Within r2SCAN, for the best-conducting or the mean polarisation, LuSe2 (Immm) is found to have a lowest plasmon energy for the most conductive or the average polarisation of 2.84 eV.
Ta3Si2 (P4/mbm) was studied in r2SCAN+rVV10, for the best-conducting or the mean polarisation (remark: above a zero of ε1 at 1.38 eV that is too damped to count), where its lowest plasmon energy for the most conductive or the average polarisation equals 21.16 eV.
Sc6SiS5 (C2/m) was studied in r2SCAN, for the best-conducting or the mean polarisation (remark: above a zero of ε1 at 1.78 eV that is too damped to count), where its lowest plasmon energy for the most conductive or the average polarisation equals 18.94 eV.
Within PBEsol, for the best-conducting or the mean polarisation, In2NiBa6 (P-62m) (wavelength: 633, thickness: 10) is found to have a lowest plasmon energy for the most conductive or the average polarisation of 8.09 eV.
CsCl-type MnV was studied in r2SCAN, for the best-conducting or the mean polarisation (remark: above a zero of ε1 at 1.04 eV that is too damped to count), where its lowest plasmon energy for the most conductive or the average polarisation equals 12.65 eV.
Zr2Hf4Sc8ZnN15 (I4/m) was studied in r2SCAN, for the best-conducting or the mean polarisation, where its lowest plasmon energy for the most conductive or the average polarisation equals 2.02 eV.
Ga3Pt12Sb (P4/mmm) was studied in r2SCAN, for the best-conducting or the mean polarisation (remark: above a zero of ε1 at 0.47 eV that is too damped to count), where its lowest plasmon energy for the most conductive or the average polarisation equals 23.54 eV.
Al12Zn12MgLi4 (I-43m) was studied in r2SCAN, for the best-conducting or the mean polarisation (remark: above a zero of ε1 at 0.73 eV that is too damped to count), where its lowest plasmon energy for the most conductive or the average polarisation equals 13.84 eV.
Within r2SCAN+rVV10, for the best-conducting or the mean polarisation, Y5LaCa2Te8 (R-3m) (remark: above a zero of ε1 at 1.94 eV that is too damped to count) is found to have a lowest plasmon energy for the most conductive or the average polarisation of 15.26 eV.
Within r2SCAN+rVV10, for the best-conducting or the mean polarisation, K3C4S (P3m1) is found to have a lowest plasmon energy for the most conductive or the average polarisation of 1.70 eV.
Within PBEsol, for the best-conducting or the mean polarisation, Pb3TlCa4 (Im-3m) (wavelength: 800, thickness: 10) is found to have a lowest plasmon energy for the most conductive or the average polarisation of 11.17 eV.
Sc2TeS (P6_3/mmc) was studied in r2SCAN, for the best-conducting or the mean polarisation (remark: above a zero of ε1 at 2.37 eV that is too damped to count), where its lowest plasmon energy for the most conductive or the average polarisation equals 18.18 eV.
LiPo4Te3 (Pbam) (wavelength: 633, thickness: 10) was studied in r2SCAN, for the best-conducting or the mean polarisation, where its lowest plasmon energy for the most conductive or the average polarisation equals 4.41 eV.
Within r2SCAN, for the best-conducting or the mean polarisation, Zn3Cu11GeS15 (Cm) (wavelength: 555, thickness: 200) is found to have a lowest plasmon energy for the most conductive or the average polarisation of 1.96 eV.
IrZrCa2Sr3 (P4/nmm) (wavelength: 633, thickness: 10) was studied in PBEsol, for the best-conducting or the mean polarisation (remark: above a zero of ε1 at 3.15 eV that is too damped to count), where its lowest plasmon energy for the most conductive or the average polarisation equals 9.54 eV.
Within r2SCAN, for the best-conducting or the mean polarisation, Bi5NiSrLi3 (P2_1/m) is found to have a lowest plasmon energy for the most conductive or the average polarisation of 12.90 eV.
Ta2Zn3Al14Si (C2/m) was studied in r2SCAN, for the best-conducting or the mean polarisation, where its lowest plasmon energy for the most conductive or the average polarisation equals 16.67 eV.
W5Nb3Ti2Si8N22 (P-6m2) was studied in r2SCAN, for the best-conducting or the mean polarisation (remark: above a zero of ε1 at 0.30 eV that is too damped to count), where its lowest plasmon energy for the most conductive or the average polarisation equals 16.70 eV.
rocksalt tantalum monocarbide was studied in r2SCAN+rVV10, for the best-conducting or the mean polarisation (remark: above a zero of ε1 at 2.74 eV that is too damped to count), where its lowest plasmon energy for the most conductive or the average polarisation equals 11.87 eV.
Within r2SCAN, for the best-conducting or the mean polarisation, GaZnMg2 (I4/mcm) is found to have a lowest plasmon energy for the most conductive or the average polarisation of 12.59 eV.
Within r2SCAN, for the best-conducting or the mean polarisation, Ca2Te2O7 (Fd-3m) is found to have a lowest plasmon energy for the most conductive or the average polarisation of 1.68 eV.